First-principles data

r2SCAN+U predicts that Sr3LaCu4O8 (space group Pmc21) has a mean Bader effective charge QB of Sr of 1.59 e, a mean Bader effective charge QB of La of 2.10 e, a mean Bader effective charge QB of Cu of 0.88 e and a mean Bader effective charge QB of O of -1.30 e.
r2SCAN+rVV10 predicts that SrEuAuBi (space group F-43m) has an absolute local spin moment on Eu including SOC of 6.88 μ_B and a net spin magnetic moment including spin–orbit interaction of 6.98 μB per formula unit.
r²SCAN gives Na2Cl3F6 (space group C2/c) a magnetic moment of 0.09 μ_B/atom.
r2SCAN+rVV10 predicts that Cs2CaSnBr6 (space group Fm-3m) has a max. NQR freq. (Br) of 51.8 MHz.
r2SCAN+rVV10 gives PdSe2 (palladium diselenide) (space group R-3m) a palladium 4d occupation number per atom of 8.7, a Pd 4d-band center vs. EF (occupied states) of -4.21 eV, a selenium 4p occupation number per atom of 4.3 and a Se 4p-band center vs. EF (occupied states) of -3.30 eV.
r²SCAN gives TaCoPd (space group Cmcm) a Ta–Co nearest-neighbor distance of 2.54 Å and a Co–Pd nearest-neighbor distance of 2.69 Å.
r²SCAN predicts that Ni6Cu5Al (space group Immm) has a principal EFG component Vzz at the Al site of -0.83 ×10²¹ V/m², a η of the EFG at Al of 0.14, a magnitude of the Al quadrupole coupling constant of 2.95 MHz and a max. NQR freq. (Al) of 0.881 MHz.
r2SCAN+SOC gives Na2YScS4 (space group P2/m) a spin splitting of the valence band of 0.00 meV, a valence-band spin-splitting constant of 0.00 eV Å, a spin splitting of the conduction band of 0.00 meV and a spin-splitting parameter α of the conduction band of 0.00 eV Å.
r²SCAN gives Zr2Ru (space group I4/mmm) a real dielectric function ε1(633 nm) of 11 and an ε2 at 633 nm of 25.
r²SCAN gives Pd14CuAs (space group Amm2) a Pd–As nearest-neighbor distance of 2.54 Å, a Pd–Cu nearest-neighbor distance of 2.58 Å and a shortest Pd–Pd distance of 2.68 Å.
r²SCAN gives LiYMo2O8 (space group I-4) an effective mass of electrons of 3.00 m0.
r²SCAN predicts that ErMn2 (space group P63/mmc) has a ρλ along the worst axis of 55.1 ×10⁻¹⁶ Ω m².